First-principles data

Ba2NiF6 in I4/mmm, tetragonal by r2SCAN+U fit to orders => magnon bandwidth by the fit to orders 48 meV, Curie-Weiss temperature by the fit to orders -193 K, magnon speed by the fit to orders 21.1 km/s, mean-field Néel temperature by the fit to orders 187 K